DFT results

According to transition-state theory on HSE06-D3(BJ)//r2SCAN+rVV10, the reaction triazole* → triazole at a full inhibitor layer of 1,2,4-triazole (bound by triazole + OH* → C2H2N3* + H2O; 2.7 per nm²) on amorphous Al$_2$O$_3$ with 7.2 OH/nm² (lateral cell area: 1.11 nm²) (remark: r2SCAN+rVV10 missed its lab check on layers' densities and losses; one patch of a glass that a learned potential made; the saddle may be that of another motion; the slab has a lower form) has an Arrhenius parameter E$_a$ for the forward rate constant at 250 °C of 0.75 eV, a log10(k$_f$/s⁻¹) at 250 °C of 6.5 and a log10(k_−1/s⁻¹) for the reverse step at 250 °C of 11.0. According to transition-state theory on r2SCAN+rVV10, the reaction C4H9S* + H* → BuSH at a full inhibitor layer of butanethiol (bound by BuSH + OH* → C4H9S* + H2O; 3.0 per nm²) on hydroxylated monoclinic ZrO$_2$ ($\bar{1}$11) surface with a bridging OH density of 4.5 nm⁻² (lateral cell area: 1.33 nm²) (remark: this method missed its lab check on layers' densities and losses) has an Arrhenius parameter E$_a$ for the forward rate constant at 250 °C of 0.82 eV, a log10 of the forward pre-exponential factor (in s⁻¹) at 250 °C of 13.2, a log10(k$_f$/s⁻¹) at 250 °C of 5.3, a log10(k_−1/s⁻¹) for the reverse step at 250 °C of 12.7, an Arrhenius activation energy of the gaseous product's desorption step, 250 °C of 0.99 eV and a log10 of the prefactor of desorption of the gaseous product in s⁻¹ at 250 °C of 17.8. At the transition-state theory on optB88-vdW//r2SCAN+rVV10 level, the reaction C8H17S* → C8H17* + S* at a full inhibitor layer of 1-octanethiol (bound by OctSH → C8H17S* + ½ H2; 6.1 per nm²) on bare Cu(111) surface (lateral cell area: 1.48 nm²) (remark: r2SCAN+rVV10 missed its lab check on layers' densities and losses) shows an Arrhenius parameter E$_a$ for the forward rate constant at 250 °C of 1.37 eV, a log10(k$_f$/s⁻¹) at 250 °C of -0.2 and a log10(forward TOF / s⁻¹) at 250 °C, without the back reaction of -0.2. At the transition-state theory on rev-vdW-DF2//r2SCAN+rVV10 level, the reaction CHO2* → H* + CO2 at a full inhibitor layer of HCOOH (bound by HCOOH → CHO2* + ½ H2; 5.6 per nm²) on clean (100)-oriented TiN surface (lateral cell area: 1.78 nm²) (remark: r2SCAN+rVV10 missed its lab check on layers' densities and losses; a higher saddle may lie on the way) shows an Arrhenius parameter E$_a$ for the forward rate constant at 250 °C of 1.96 eV, a log10(k$_f$/s⁻¹) at 250 °C of -4.6 and a log10(k_−1/s⁻¹) for the reverse step at 250 °C of 12.4. According to transition-state theory on r2SCAN+rVV10, the reaction C2H5* → C2H4 + H* at a full inhibitor layer of iodoethane (bound by EtI → C2H5* + I*; 1.7 per nm²) on amorphous HfO$_2$ with 6.7 OH/nm² (lateral cell area: 1.19 nm²) (remark: this method missed its lab check on layers' densities and losses; one patch of a glass that a learned potential made) has an Arrhenius parameter E$_a$ for the forward rate constant at 250 °C of 1.94 eV, a log10 of the forward pre-exponential factor (in s⁻¹) at 250 °C of 13.1, a log10(k$_f$/s⁻¹) at 250 °C of -5.7, a log10(k_−1/s⁻¹) for the reverse step at 250 °C of 2.8, an Arrhenius activation energy of the gaseous product's desorption step, 250 °C of 0.40 eV and a log10 of the prefactor of desorption of the gaseous product in s⁻¹ at 250 °C of 15.1. At the transition-state theory on ωB97M-V//r2SCAN+rVV10 level, the reaction C3H9OSi* + H* → C3H10OSi at a full inhibitor layer of (dimethylamino)trimethylsilane (bound by SiMe3(NMe2) + H* → SiC3H9* + C2H7N; 2.5 per nm²) on a-Si$_2$N$_2$O (NH$_2$: 1.7 nm⁻², OH: 3.4 nm⁻², NH: 3.4 nm⁻²) (lateral cell area: 1.18 nm²) (remark: r2SCAN+rVV10 missed its lab check on layers' densities and losses; an upper limit; from a constrained structure, not a true saddle; its edge-sharing tetrahedra may be unusually reactive; one patch of a glass that a learned potential made; the slab has a lower form; with estimated vibrations) shows an Arrhenius parameter E$_a$ for the forward rate constant at 250 °C of 3.76 eV and a log10(k$_f$/s⁻¹) at 250 °C of -22.8. At the transition-state theory on rev-vdW-DF2//r2SCAN+rVV10 level, the reaction C6H13S* → C6H12 + SH* at a full inhibitor layer of hexanethiol (bound by HexSH → C6H13S* + ½ H2; 5.7 per nm²) on bare Ru(0001) surface (lateral cell area: 1.57 nm²) (remark: r2SCAN+rVV10 missed its lab check on layers' densities and losses; a lower path may exist; with estimated vibrations) shows an Arrhenius parameter E$_a$ for the forward rate constant at 250 °C of 1.56 eV, a log10(k$_f$/s⁻¹) at 250 °C of -1.8 and a log10(k_−1/s⁻¹) for the reverse step at 250 °C of 10.5. According to transition-state theory on r2SCAN+rVV10, the reaction C2H5O* → C2H4 + O* + H* at a full inhibitor layer of ethanol (bound by EtOH + OH* → C2H5O* + H2O; 4.7 per nm²) on amorphous Ta2O5 with 4.7 OH per nm² (1.27 nm² cell) (remark: this method missed its lab check on layers' densities and losses; one patch of a glass that a learned potential made; the slab has a lower form) has an Arrhenius parameter E$_a$ for the forward rate constant at 250 °C of 1.90 eV, a log10 of the forward pre-exponential factor (in s⁻¹) at 250 °C of 12.7, a log10(k$_f$/s⁻¹) at 250 °C of -5.6, a log10(k_−1/s⁻¹) for the reverse step at 250 °C of 6.3, an Arrhenius activation energy of the gaseous product's desorption step, 250 °C of 0.26 eV and a log10 of the prefactor of desorption of the gaseous product in s⁻¹ at 250 °C of 14.9. At the transition-state theory on HSE06-D3(BJ)//r2SCAN+rVV10 level, the reaction C2H3O2* + H* → AcOH at a full inhibitor layer of acetic acid (bound by AcOH + NH2* → C2H3O2* + NH3; 4.3 per nm²) on amorphous Si$_3$N$_4$ with 4.3 NH$_2$ and 4.3 NH per 100 Å² of surface (lateral cell area: 1.16 nm²) (remark: r2SCAN+rVV10 missed its lab check on layers' densities and losses; a higher saddle may lie on the way; its edge-sharing tetrahedra may be unusually reactive; one patch of a glass that a learned potential made; the saddle may be that of another motion; the slab has a lower form) shows an Arrhenius parameter E$_a$ for the forward rate constant at 250 °C of 2.17 eV, a log10(k$_f$/s⁻¹) at 250 °C of -8.3 and a log10(k_−1/s⁻¹) for the reverse step at 250 °C of 10.7.